Calculated properties

| formula | symmetry | case | method | remark | result |
|---|---|---|---|---|---|
| gaseous BCl2(OSiH3) | - | - | PBE0-D3(BJ) | - | minimum B-Cl distance from the central atom to a ligand 1.751 angstrom; r_max(B–Cl), central atom to ligand 1.765 angstrom; distance from the central B to the ligand O atom 1.332 angstrom; intrinsic atomic orbital charge on the central B 0.36 e; Bader partial charge on the B centre 2.20 e |
| gas-phase reaction Sr(OiPr)2 → Sr(OH)(OiPr) + propene | - | - | transition-state theory on PBE0-D3(BJ) | not checked against measurements | base-10 logarithm of the high-pressure limiting rate constant (in s⁻¹) at 200 °C -14.8; base-10 logarithm of the high-pressure limiting rate constant (in s⁻¹) at 300 °C -9.9; base-10 logarithm of the high-pressure limiting rate constant (in s⁻¹) at 400 °C -6.4 |
| a-Al2O3 (7.2 OH/nm²) | - | surface O atom (bonded to H and 2 Al; donating an H bond to O; 2.5 Å below the adsorbate-free surface's top heavy atom) beside intact adsorbed SiF2, θ = 0.90 nm⁻² | HSE06 ΔSCF on r²SCAN+rVV10 geometries | its lab check passed, but had no case like this; one small patch, and a learned potential made the glass; the surface is metastable, as it has a lower form; a bond of the surface opens | O 1s binding energy (referenced to the vacuum level of the adsorbate-free surface, calibrated to one measured line) 538.07 eV; O 1s binding energy shift relative to the substrate peak 2.07 eV |
| bare β-Ga2O3(010) | - | reaction Ga(acac)2* + Hacac(g) → Ga(acac)3* + H* (on O) at a top Ga atom (originally bonded to 3 O), 1.37 nm² cell | ωB97M-V//r²SCAN+rVV10 | not checked against measurements; a state may be metastable; crowded by its periodic images; the surface is metastable, as it has a lower form | reaction energy of the ligand uptake step -2.37 eV |
| O2* → 2 O* on the Al-terminated (100) surface of RuAl | - | - | harmonic transition-state theory on RPBE//rev-vdW-DF2 | it probably has a faster way to split; the saddle is mainly another motion than the bond's breaking | log10 of the rate constant of the forward reaction in s⁻¹ at 200 °C 11.5; log10 of the rate constant of the forward reaction in s⁻¹ at 300 °C 11.7; log10 of the rate constant of the forward reaction in s⁻¹ at 400 °C 11.8; common logarithm of the rate constant of the back reaction in s⁻¹ per site, at 300 °C and unit coverages -18.7; log10 of the reactive sticking coefficient at 300 °C 0.0 |
| wurtzite AlN with Si on 12.5% of the cation sites and compensating vacancies on 4.17% of the cation sites | - | stress-free, one quasi-random Al40Si6N48 cell | r²SCAN+rVV10 | - | stiffened longitudinal acoustic velocity along c 10.94 km s⁻¹ |
| low-density amorphous InGaZnO4 (4.75 g/cm³) | - | In atom (neighbours O at 2.02, 2.04, 2.16, 2.21 and 2.41 Å; nearest metal Ga at 3.11 Å; 4.9 Å from the defect) at an O vacancy (charge +1; the missing O was bonded to 1 In and 3 Zn; nearest metals In at 2.1 Å, Zn at 2.1 Å, Zn at 2.4 Å, Zn at 3.0 Å and Zn at 3.1 Å) | DFT-r2SCAN | not checked against measurements; a learned potential made the glass; it may ionize in a larger cell; this method's Ga and In couplings were 30 to 70% too small in two measured radicals; the isotropic part lacks core polarization; this form is never the stable one in HSE06 | a_iso(¹¹⁵In) 128 MHz; principal ¹¹⁵In hyperfine coupling constant of least magnitude 124 MHz; principal value of A(¹¹⁵In) with the second-largest magnitude 125 MHz; principal ¹¹⁵In hyperfine coupling constant of greatest magnitude 135 MHz |
| α-cristobalite SiO2(101) with 4.9 single silanols per nm² | - | band of the O-H stretch of OH bonded to Hf and Si (one mode per cell) at the reacting site after the step O-H* + Hf(OMe)4 → O-Hf(OMe)3* + MeOH, 1.6 nm² cell | DFT-PBEsol | not checked against measurements; the product may have lower forms | integrated IR absorption intensity per cell, polarised along the surface normal 51 km/mol |
| the aqueous cleavage of the In-O bond of In(OH)F(H2O)-OIn(OH)2(H2O) (a cluster model of In2O3) by HF2⁻ | - | 3 further explicit waters, etchant at 1 mol/L, a path on which the metal first binds the new group | ωB97M-V/C-PCM//B3LYP-D4 | this method missed its lab check; in ωB97M-V/SMD it lies below a neighboring minimum, so is no barrier from that side; includes the metal's uptake of water; the metal may hold too few waters; forms with a further bridge, which can be much lower, were left out | ΔG_TS2 relative to the free reactants (In-O breaking, T = 25 °C) -76.3 kJ mol⁻¹ |
| wurtzite AlN | P63mc | vacancy of N, charge +2, spin 1/2, about C3v symmetry, nucleus: Al with 4 N at 1.87 to 1.92 Å, 2.97 Å from the atom with the most spin, mean of 6 alike | DFT-HSE06 | - | local spin population from Voronoi analysis 0.003 electrons; spin-up minus spin-down s occupation in the atom's PAW sphere 0.001 electrons; p-orbital spin population in the atom's PAW sphere 0.001 electrons |
| gas-phase dissociative electron attachment e⁻ + IrCp(CO)(NH3) → Ir(CO)(NH3) + Cp⁻ | - | - | r²SCAN-D4//ωB97X-D3(BJ) | not checked against measurements | Eth (thermochemical, 0 K) 1.16 eV |
| clean Ru(0001) | - | band of the antisymmetric deformation of CH3 bonded to Ru and Si (mixed with the antisymmetric deformation of CH3 bonded to Si; the higher in wavenumber of 2 such; 2 modes per cell) at the reacting site before the step Cl* + SiMe3* → SiMe3Cl (earlier: SiMe3Cl dissociates at its bond to Cl), cell area 1.0 nm² | rev-vdW-DF2 | such values missed their lab check in r2SCAN+rVV10 | intensity-weighted average harmonic wavenumber 1384 cm^-1 |